Computed values

r2SCAN meta-GGA run on La4Pt3 (R-3c) finished: difference in reflectivity between polarization directions at a wavelength of 350 nm = 0 points
r2SCAN meta-GGA run on SrCa3Cd2 (P6/mmm) finished: difference in reflectivity between polarization directions at a wavelength of 350 nm = 12 points